According to hybrid DFT (HSE06), Zr2VAl3 [R-3m] (+1.2% uniaxial strain along [0001]) (remark: without LO-TO splitting) has a highest zone-center phonon of 455 cm⁻¹.
At the DFT (r2SCAN) level, Zr2TiNb6 [Fmmm] (at 9 GPa) (remark: without LO-TO splitting) shows a highest zone-center phonon of 202 cm⁻¹.
At the hybrid DFT (HSE06) level, Be2HgSSe2 [Cmc21] (remark: without LO-TO splitting) shows a highest zone-center phonon of 532 cm⁻¹.
According to DFT (PBEsol), CaSc2Rh3 [P4/mmm] (with the lattice vectors of CaSc2Pt3) (remark: without LO-TO splitting) has a highest zone-center phonon of 275 cm⁻¹.
At the MEAM (force field) level, D022 VNi3 [I4/mmm] (+1.5% (001) biaxial strain, out-of-plane dimension fixed) (remark: without LO-TO splitting) shows a highest zone-center phonon of 406 cm⁻¹.
At the PBEsol+D3(BJ)-ATM+SOC level, IrSF [P3m1] (2 GPa) (remark: without LO-TO splitting) shows a highest zone-center phonon of 472 cm⁻¹.
According to hybrid DFT (HSE06), Fr2CuCl5 [P4/mmm] (remark: without LO-TO splitting) has a highest zone-center phonon of 299 cm⁻¹.
At the DFT (r2SCAN) level, TaPd6Al [P4/mmm] (remark: without LO-TO splitting) shows a highest zone-center phonon of 229 cm⁻¹.